Task: estimate the r²SCAN result for Ti2Os4ZnSi [R-3m].
Answer: average volume per atom 14 Å^3/atom